DFT results

Q: What does r2SCAN give for an ordered alloy with Sc substituting for 1 of 6 Ga atoms in GaN (space group P63mc) (WZ structure, P31m Ga5ScN6 cell, charge state q = 0, tension ∥ [0001], other σij = 0)?
A: The d_min(Ga–N) at peak stress (neighbor pairs of the unstrained lattice) is 1.95 Å, the max. Ga-N interatomic distance at max. stress (zero-strain neighbor list) is 2.30 Å, the d_min(Sc–N) at peak stress (neighbor pairs of the unstrained lattice) is 2.09 Å and the max. Sc-N interatomic distance at max. stress (zero-strain neighbor list) is 2.27 Å.